First-principles data

- gas-phase dissociation NbF5(NMe3)⁻ → NbF4(NMe3)⁻ + F: ωB97M-V//ωB97X-D3(BJ) (remark: not checked against measurements) energy change on dissociation at 0 K 6.12 eV
- CF2 adsorbed on α-quartz SiO2(0001) with 9.7 F per nm², coverage 0.70 per nm², intact: RPBE-D3//r²SCAN+rVV10 (remark: not checked against measurements; at best metastable, as a reacted form is lower in r2SCAN+rVV10) adsorption energy, defined as E(adsorbate/surface) − E(surface) − E(free adsorbate) -0.11 eV
- ZrHfO4 (space group Pc, no. 7), point defect Ta_{Hf}, polar orthorhombic phase, Hf and Zr in alternate (001) planes, charge 0, spin 1/2, about C1 symmetry, nucleus: Zr with 7 O at 2.04 to 2.26 Å, 3.46 Å from the atom with the most spin: DD-PBE0 on HSE06 geometries (remark: hardly checked against measurements for such a metal; the isotropic part is numerically unsure by about 3 MHz; the isotropic part lacks core polarization) isotropic ⁹¹Zr HFCC -7.77 MHz
- ZnGaInO4 (space group P2/m, no. 10), (W_{In}–V_{In}) defect complex, Ga and Zn ordered in rows, charge -1, spin 1/2, on the In site with 6 O at a mean 2.19 Å and the In site with 6 O at a mean 2.19 Å, about C1 symmetry, nucleus: Zn with 4 O at 1.96 to 2.03 Å, 3.58 Å from the atom with the most spin: HSE06 (remark: sensitive to the k-mesh) ⁶⁷Zn quadrupolar coupling constant C_Q 8.56 MHz, η 0.52, net unpaired spin inside the atomic Voronoi polyhedron 0.002 electrons, l = 0 projected spin population in the atom's PAW sphere 0.001 electrons, spin-up minus spin-down p occupation in the atom's PAW sphere 0.001 electrons, d-orbital spin population in the atom's PAW sphere 0.001 electrons
- zinc-blende SiGe (space group F-43m), Au on Si's site, an ordered alloy, net spin 2 μB at charge +1 and 1 μB at charge 0: HISS (remark: the spin is unsure; such values missed their lab check) emission linewidth at 0 K for electron capture by the +1 charge state 0.04 eV, emission linewidth at 0 K for hole capture by the 0 charge state 0.10 eV
- Ge at the (11-24)[1-100] symmetric tilt grain boundary of hcp Ru, solute at the Ru site with the most free volume, 1 atom per 0.65 nm²: r²SCAN (remark: this method missed its lab check) segregation energy ΔE_seg from a bulk Ru substitutional site (negative if bound) -0.52 eV
- aqueous-phase hydrolysis of the Si-O linkage by water in the Si(OH)2F-OSi(OH)3 cluster representing SiO2, microsolvated by 2 additional waters, in pure water, associative channel: r²SCAN-D4/SMD//B3LYP-D4 (remark: this method missed its lab check; in ωB97M-V/SMD it lies below a neighboring minimum, so is no barrier from that side) G(TS2) − G(separated reactants) for H transfer at 25 °C 37.5 kJ/mol, free energy of the third activated complex (H transfer) relative to the sum of the individual reactant free energies at 25 °C 42.5 kJ/mol
- bilayer of H-MoSeTe (Se-Mo-Te from the bottom) sliding from AbA BaB to AbA CbC stacking, site letters run upward through the stack, cations lowercase and anions uppercase: HSE06-D3(BJ) on r²SCAN+rVV10 geometries (remark: not checked against measurements) change in the electrostatic potential rise from the vacuum below to the vacuum above -39.7 mV, switchable 2D sheet polarization (half the size of the change in dipole per area normal to the plane) 0.176 pC/m
- RuSi (space group Pm-3m, no. 221), point defect Ta_{i}: r²SCAN (remark: not checked against measurements; it pushes an atom of Si off its site) E_sol(Ta) vs. bulk Ta 7.04 eV
- free monolayer of h-BN, one impact of a neutral 5 eV H atom, incidence normal to the surface, impact site 0.1 Å from the uppermost B atom, passing 0.10 Å from B sitting at the top and 1.38 Å from N sitting at the top, target at 0 K, depths relative to the host's topmost atom, positive down: r²SCAN molecular dynamics (remark: one trajectory, not a mean) slab KE at t = 0.3 fs 0.00 eV, slab KE at t = 2.3 fs 0.00 eV, slab KE at t = 4.4 fs 0.00 eV, slab KE at t = 7 fs 0.06 eV, slab KE at t = 7.4 fs 0.14 eV, slab KE at t = 10.5 fs 0.66 eV
- H2(ads) → 2 H(ads) on Al-terminated Al3Ti(110), I precoverage 8.6 nm⁻², surface cell area 1.4 nm²: r²SCAN+rVV10//rev-vdW-DF2 (remark: the same calculation in rev-vdW-DF2 missed its lab check on clean surfaces' barriers; the surface itself rearranges; the layer rearranges into a lower form than its reference; an adsorbed state may be short-lived; the layer has a lower arrangement that the search missed; counts from the reactant's rearranged layer; the top may be too high, as its layer is in a higher form than the reactant's; the search may have missed a lower arrangement of the layer; may include a further rebuilding of the surface; a lower path may have been missed; DFT didn't follow the whole path) E_TS − E(separately adsorbed products) 1.94 eV
- chlorinated monoclinic HfO2(-111), with 9.2 Cl per nm², top Hf atom (originally bonded to 4 O and 3 Cl) carrying 2 acnac (the surface has 2 Cl fewer; acnac = 4-iminopent-2-en-2-olate), 1.31 nm² cell: r²SCAN+rVV10 (remark: includes the strain of a crowded layer) net Bader charge on the Hf atom 2.64 e, sum of the Bader charges of the ligands -1.15 e, outward atomic displacement of Hf 2.68 Å, minimum bond length of the Hf atom to the surface 2.03 Å, CN of Hf to the surface (remaining bonds, excluding ligands) 2
- WC (space group P-6m2), P trapped at a vacancy of W, P next to 3 C and 1 W: r²SCAN (remark: not checked against measurements; the small cell strains the interstitial, raising its energy) binding energy E_b between the vacancy and the P interstitial (zero-point vibrations omitted, positive if binding is favourable) 6.75 eV, interstitial P–vacancy binding energy including zero-point energy (positive = attractive) 6.79 eV
- tetragonal (P42/nmc) Hf0.5Zr0.5O2 with Na on 6.25% of the cation sites and compensating vacancies on 4.69% of the O sites, stress-free, one quasi-random Hf15Zr15Na2O61 cell: r²SCAN+rVV10 (remark: the tetragonal cell is distorted, and is tetragonal only on average) O effective coordination number 3.4, mean interatomic distance from O to its bonded neighbors 2.145 Å
- zinc-blende ZnSe (space group F-43m), Ge on Se's site: r²SCAN with HSE06 band edges (remark: a further charge may be stable; a charge may not be stable) highest stable charge q 4 e
- Si/Ti-terminated Ti5Si3(0001) with adsorbed SiCH3: rev-vdW-DF2 (remark: this method missed its lab check; the program warned about an electronic state) formation energy taking CH4(g), SiH4(g) and H2(g) as reference states -0.66 eV
- unpassivated Si(111)-2×2 with adatoms and rest atoms, etch step CF4(g) → CF3 (on 1 Si) + F (on 1 Si), with the surface's Si-Si parted (CF4 breaking its C-F bond), 1.54 nm² surface cell: transition-state theory on rev-vdW-DF2//r²SCAN+rVV10 (remark: not checked against measurements; a spin crossing wasn't calculated) log10 of the reaction rate per free site (s⁻¹) from the gas at 1 Torr and 25 °C -19.7, log10 of the reaction rate per free site (s⁻¹) from the gas at 1 Torr and 250 °C -9.8, log10 of the reaction rate per free site (s⁻¹) from the gas at 1 Torr and 600 °C -4.3, lg(k/s⁻¹) at 25 °C, reactant already adsorbed -12.5, lg(k/s⁻¹) at 250 °C, reactant already adsorbed -1.7
- β-Si3N4(0001) (NH2: 6.0/nm², NH: 6.0/nm²), reaction N-H* + [Cu(iPr-amd)]2 → N-Cu2(iPr-amd)* + HiPr-amd (first ligand exchange; iPr-amd = N,N'-diisopropylacetamidinato), 1.50 nm² supercell: RPBE//r²SCAN+rVV10 (remark: r2SCAN+rVV10 missed its lab check on barriers) overall activation energy (maximum energy increase from any state to any later state, including desorption) 2.28 eV
- Si substituting for Ru at the coincidence interface of RuAl(110) with Si-terminated 3C-SiC(111), one solute atom per 1.64 nm², matched at 13:20 surface cells, rotated by 16.1°, SiC strained by 0.8% and -1.3%: RPBE (remark: not checked against measurements; an idealized interface, with no sites tried inside the SiC) min E_seg vs. substitutional solute in bulk RuAl (E_seg < 0: segregation favored) -0.67 eV
- hydrogen-terminated 4H-SiC(11-20) surface, neutral O atom on C's site, 1.07 nm² supercell: r²SCAN+rVV10 change in the cell's outward dipole (with O in the top atomic layer, without that site's H, from the slab with O in the fifth atomic layer) 0.18 e Å
- bare Co(0001), surface Co atom (bonded to 9 Co, and to F of the adsorbate; 0.2 Å above the adsorbate-free surface's top heavy atom; one of 2 alike) beside intact adsorbed HfF4, coverage 1.19 per nm²: RPBE ΔSCF on r²SCAN+rVV10 geometries (remark: its lab check passed, but had no case like this; its calibration, in a metal, may not carry over; about the mean of a spin-split line) Co 2p3/2 binding energy (referenced to the Fermi level, calibrated to one measured line) 778.16 eV
- Pt on one N site 2.4 Å below the N-terminated ε-TaN(10-11) surface: BEEF-vdW on rescaled rev-vdW-DF2 geometries (remark: the same calculation in rev-vdW-DF2 missed its lab check on pure metals; metastable, as a structure with a displaced host atom lies over 1 eV lower) ΔE_sub for Pt replacing N, bulk Pt and gas-phase NH3 − 3/2 H2 references 6.31 eV, energy of segregation from the corresponding site 4.8 Å deep to this site (negative if favorable) -0.27 eV
- wurtzite ZnO, point defect Te_{O}, net magnetization 0 μB (q = +4), 1 μB (q = +3), metastable geometry for q = +3: r²SCAN + one-dimensional multiphonon theory with HSE06 coupling (remark: the same atoms are lower as another defect; one charge is never the lowest (negative U); an unsure charge correction; one vibration describes it poorly; one charge would lose its carrier to a band; from an extrapolated curve; other routes probably dominate; such values missed their lab check badly, and real capture can be far faster) σ_n (direct multiphonon, 300 K, q = +4) 7.8e-18 cm²
- MgZnO2 (Pmc21) with 12.5% of the Mg sites occupied by Ce (2.6×10²¹ cm⁻³), ordered alloy, neutral dopants in a periodic supercell, undoped r2SCAN lattice parameters, without SOC: TASK on r²SCAN geometries (remark: the same calculation in HSE06 missed its lab check) calculated doped-minus-undoped band gap difference using the host-like band edges -0.052 eV